- PdPt3Ag2S6 (C2/m): TPSSh mixing energy relative to Pd2AgS3 and Pt2AgS3 in the P-3m1 structure -5.560 meV/atom